Computed values

When double perovskite Sr$_2$MgTeO$_6$ (I4/m, no. 87) (ion: Fe3+, site: Mg) is calculated with r2SCAN+U, the energy of Fe³⁺'s emission from r2SCAN+U is 1.38 eV.